{"formula": "the aqueous oxidation of the Si-Si bond of SiF3-Si(SiH3)2GeH3 (a cluster model of SiGe) by H2O2", "case": "3 further explicit waters, etchant at 1 mol/L, multistep oxidation", "xc": "ωB97M-V/C-PCM//B3LYP-D4", "remark": "this method missed its lab check", "Gibbs free energy barrier at 25 °C (largest rise from the reactants or any preceding minimum) [kJ mol⁻¹]": 69.1, "lg(k/s⁻¹) per bond from Eyring theory at 25 °C and c(etchant) = 1 mol/L": 0.7}
{"formula": "gas-phase dissociative electron attachment e⁻ + V(NtBu)I3 → VI3⁻ + NtBu", "xc": "B2GP-PLYP-D3(BJ)//ωB97X-D3(BJ)", "remark": "not checked against measurements; the double hybrid and the other functionals disagree", "thermochemical threshold at 0 K [eV]": 2.47}
{"formula": "cubic tungsten", "sg": "Pm3̄n", "case": "A15 crystal, stretched in the [100] direction, cell otherwise free to relax", "xc": "r²SCAN", "tensile Cauchy stress σ at a strain of 1% [GPa]": 5.55, "tensile Cauchy stress σ at a strain of 2.5% [GPa]": 13.2, "tensile Cauchy stress σ at a strain of 5% [GPa]": 23.9, "tensile Cauchy stress σ at a strain of 7.5% [GPa]": 32.2, "tensile Cauchy stress σ at a strain of 10% [GPa]": 37.7, "tensile Cauchy stress σ at a strain of 12.5% [GPa]": 40.6}
{"formula": "SiC", "sg": "P63mc", "case": "N on Si's site at the Si core of the basal 30° Shockley partial, 4H polytype, Burgers vector 1/3⟨1-100⟩, line along ⟨11-20⟩, glide plane (0001), core structure: glide set, with its core atoms paired along the line, one defect per 12.3 Å of line", "xc": "r²SCAN", "remark": "this method missed its lab check in Si", "Eb to the dislocation (Eb > 0 attractive), EF − E_VBM = 0.44 eV [eV]": 2.92, "Eb to the dislocation (Eb > 0 attractive), EF − E_VBM = 2.44 eV [eV]": 3.45}
{"formula": "cubic purple plague", "sg": "Fm3̄m", "case": "free-standing (100) slab, 1.1 nm thick,, 7 atomic layers, Al-terminated on both sides, T = 300 K, transport along [001]", "xc": "PBEsol + non-self-consistent spin-orbit coupling on rescaled r²SCAN geometries", "remark": "not checked against measurements", "ballistic Landauer conductance per unit width at μ − EF = -0.2 eV [G₀/nm]": 9.57, "ballistic Landauer conductance per unit width at μ − EF = -0.1 eV [G₀/nm]": 10.3, "ballistic Landauer conductance per unit width at μ − EF = +0.1 eV [G₀/nm]": 10.2, "ballistic Landauer conductance per unit width at μ − EF = +0.2 eV [G₀/nm]": 9.85}
{"formula": "monoclinic HfO2", "sg": "P21/c", "case": "Ca on Hf's site next to Sn on Hf's site, charge -2, atom: Ca with 7 O at 2.21 to 2.43 Å, part of the defect", "xc": "PBEsol ΔSCF on r²SCAN geometries", "remark": "such values missed their lab check, which had only other elements", "Ca 2p core-level binding energy shift relative to substitutional Ca on the Hf site in charge state -2 [eV]": 0.10}
{"formula": "Ga on Si's site near the interface of SiO2 on the polar faces of Al0.25Ga0.75N", "case": "5.8 Å into the amorphous SiO2 from interface 2, the N face, (000-1), of Al0.25Ga0.75N against SiO2, at a site bonded to 4 O", "xc": "HSE06", "remark": "one site in one model", "total spin moment in charge state +2 [μB]": 1, "shortest interatomic distance from the Ga atom to a bonded neighbour, O, charge state +2 [Å]": 1.744, "intrinsic atomic orbital charge, Ga atom, q = +2 [e]": 1.27, "largest Hirshfeld-projected spin on any one atom, an O atom, charge state +2 [μB]": 0.51}
{"formula": "attack of HF(aq) that breaks the Si–N bond of Si(NH₂)₃-NH₂ (a cluster representing silicon nitride)", "case": "without additional explicit water molecules, etchant 1 mol L⁻¹, associative route", "xc": "r²SCAN-D4/SMD//B3LYP-D4", "remark": "this method missed its lab check; ωB97M-V's Si-N barriers are far below those from measured etch rates", "Gibbs free energy barrier at 25 °C (largest rise from the reactants or any preceding minimum) [kJ mol⁻¹]": 39.5, "lg(k/s⁻¹) per bond from Eyring theory at 25 °C and c(etchant) = 1 mol/L": 5.9}